Calculated properties

hexagonal InN in P6_3mc, threading edge (a-type) dislocation, Burgers vector 1/3⟨11-20⟩, line along [0001], glide plane (1-100), core structure: 5/7 ring, dipole array with cores 19 Å apart
functional: r²SCAN
remark: not checked against measurements; the cell has little or no gap, so it may not be converged
dislocation core energy with the core cutoff radius set to b: 0.715 eV/Å
E/L (core + elastic): 1.614 eV/Å